First-principles data

crystal	symmetry	functional	remark	result
CdMgSSe	P3m1	HSE06	-	theoretical bandgap energy 2.3 eV
potassium sodium gold oxide K2NaAuO	P4/mmm, #123	MACE-MPA-0 (machine-learned potential)	without LO-TO splitting	ω_max(Γ) 375 cm⁻¹